Ir1 Mn1 Rh1 V1 [Pmmm, No. 47] was studied in r²SCAN+rVV10 (remark: doubtful), where its magnetization M equals 0.53 μB per atom.
α-TiCl3 (with the lattice vectors of VCl3) was studied in LDA, where its magnetization M equals 0.25 μB per atom.